{"formula": "KNaPdSe2", "sg": "Cmc21", "case": "(110) surface, 3.6 Å film", "xc": "DFT-r2SCAN", "electron affinity (EA) [eV]": 2.5}
{"formula": "Cd₂HgO₃(101̄0) surface", "sg": "R3̄m", "case": "film thickness 5.9 Å", "xc": "r2SCAN+D4", "electron affinity (EA) [eV]": 4.9}
{"formula": "CsGaH₄(100) surface", "sg": "Pnma", "case": "film thickness 14.8 Å", "xc": "vdW-DF-cx", "electron affinity (EA) [eV]": 0.9}
{"formula": "KLuO2", "sg": "R-3m", "case": "(11-20) surface, 5.0 Å film", "xc": "GAM", "electron affinity (EA) [eV]": 2.0}
{"formula": "FeBi₂F₈(001) surface", "sg": "C2/m", "case": "film thickness 8.8 Å", "xc": "DFT-PBEsol", "electron affinity (EA) [eV]": 2.7}
{"formula": "Pt3S2TeSe3", "case": "sheet", "xc": "AM05", "remark": "doubtful", "electron affinity (EA) [eV]": 4.6}
{"formula": "Ba₂PI(112̄0) surface", "sg": "R3̄m", "case": "film thickness 4.7 Å", "xc": "DFT-r2SCAN", "electron affinity (EA) [eV]": 1.3}
{"formula": "YO₂(010) surface", "sg": "C2/m", "case": "film thickness 9.3 Å", "xc": "LAK", "electron affinity (EA) [eV]": 1.3}
{"formula": "HgPF₆Br", "sg": "P1", "case": "sheet, 1-layer slab", "xc": "HSE06+D3", "remark": "doubtful", "electron affinity (EA) [eV]": 7.3}
{"formula": "In₂GaTeSe₂", "case": "sheet", "xc": "DFT-PBEsol", "remark": "doubtful", "electron affinity (EA) [eV]": 4.1}
{"formula": "AcPtI", "case": "sheet", "xc": "DFT-HSE06", "electron affinity (EA) [eV]": 4.0}
{"formula": "SrCaCr₂O₈(100) surface", "sg": "I4̄m2", "case": "film thickness 7.4 Å", "xc": "SG4", "electron affinity (EA) [eV]": 4.4}